When Al4TeSeS2 (P3m1) (+0.75% uniaxial strain along [1-100]) is calculated with PBE+D3(BJ), the a-axis lattice constant is 3.744 Å, the c is 16.12 Å, the theoretical density is 3.229 g/cm³, the nearest-neighbor distance averaged over all atoms is 2.440 Å, the shortest S–neighbor distance in the first coordination shell is 2.366 Å and the longest S–neighbour distance in the first coordination sphere is 2.374 Å.